DFT results

InGaZnO₄ (amorphous, quench rate = 3 K/ps), O atom (bonded to 3 Ga; 3.56 Å from the defect) at an O vacancy holding one H (charge -1; as H on metal; the missing O was bonded to 1 In, 1 Ga and 2 Zn; nearest metals Ga at 1.2 Å, Ga at 1.7 Å, Ga at 2.8 Å, Zn at 3.0 Å and In at 3.3 Å) by HSE06 on r2SCAN geometries (remark: such values missed their lab check; a learned potential made the glass; it may ionize in a larger cell; metals trap two of the electrons, and in HSE06 such forms are almost never as stable as charge +1) -> ¹⁷O quadrupolar coupling constant C_Q 3.86 MHz